Calculated properties

BaCu2GeSe4 [P3121] by r2SCAN+rVV10 -> density 5.51 g cm⁻³, formation energy ΔE_cp relative to the most competing phases 10 meV/atom, cohesive energy per atom 4.01 eV per atom; vs experiment: BaCu2GeSe4 (trigonal, P31): density 5.462 g/cm³ (single crystal, from X-ray cell)
NaVMo2Se6 [P63/mcm] by r2SCAN -> density 5.38 g cm⁻³, formation energy ΔE_cp relative to the most competing phases 35 meV/atom, cohesive energy per atom 4.09 eV per atom
TiCaN2 (111) surface [I-42d] by r2SCAN -> specific surface energy 1.74 J m-2
Mg3Ta6O11 [P-3m1], temperature: 300 by Boltzmann equation in PET-MAD, on a structure that the potential relaxed and DFT didn't -> isotropic average of the lattice thermal conductivity κ_l at 300 K from MLP-based BTE calculations 10.92 W/m·K, κ_ph at 300 K along the most thermally conductive direction, from the BTE using a machine learning potential (MLP) 11.64 W/m·K, κ_L along the lowest-κ direction at 300 K (MLIP, BTE) 9.48 W/m·K, max-to-min anisotropy ratio of the phonon thermal conductivity at 300 K from BTE calculations with a machine-learned force field 1.23, average isotopically pure lattice thermal conductivity at 300 K (BTE, machine-learning potential) 11.09 W/m·K, average phonon linewidth-to-frequency ratio at 300 K from the Boltzmann transport equation with a machine-learned interatomic potential 0.87 %
LiMg3Be7BN8 [P3m1] by HSE06 -> computed VBM–CBM gap 5.22 eV
Sb4Te3 [P-3m1] by HSE06 (remark: without spin-orbit coupling) -> computed VBM–CBM gap 0.00 eV
Al2ZnCuCa2Sb2O12 [P4_2/n] by r2SCAN -> Debye velocity v_D 5.10 km/s, longitudinal sound velocity along the fastest direction 8.26 km/s, lowest elastic wave velocity along any direction 4.42 km/s, longitudinal acoustic impedance of the polycrystalline aggregate 44.2 MRayl, Cahill minimum thermal conductivity κ_min at 300 K 1.49 W/m·K
FeSi-type GaPd by r2SCAN -> rigidity modulus 57 GPa, elastic modulus 150 GPa
Pd3CuO4 [Pmna] by r2SCAN+rVV10 -> Debye velocity v_D 2.41 km/s, longitudinal sound velocity along the fastest direction 6.97 km/s, lowest elastic wave velocity along any direction 1.41 km/s, longitudinal acoustic impedance of the polycrystalline aggregate 42.8 MRayl, Cahill minimum thermal conductivity κ_min at 300 K 0.93 W/m·K
hexagonal perovskite barium nickelate by HSE06 -> magnetic moment 0.00 Bohr magnetons per atom
Zn3Tl2Se4 [Ibam], temperature: 300 by Boltzmann equation in PET-MAD, on a structure that the potential relaxed and DFT didn't -> average phonon linewidth-to-frequency ratio at 300 K from the Boltzmann transport equation with a machine-learned interatomic potential 14.46 %
NiSmP [P6_3/mmc] by r2SCAN -> density 7.52 g cm⁻³, formation energy ΔE_cp relative to the most competing phases 7 meV/atom, density of states at the Fermi level 0.56 per eV per atom
Sr2Al2TiGeO12B2 [P-3] by HSE06 -> computed VBM–CBM gap 4.34 eV
CdSi7P2 [I-4m2] by r2SCAN+rVV10 -> atomic volume 20.6 A^3/atom
MgRh2PdBi2 [Cmmm], (001) surface by r2SCAN -> specific surface energy 0.57 J m-2
Ti2La2O5S2 (001) surface [I4/mmm] by r2SCAN -> E_vac − E_VBM 6.52 eV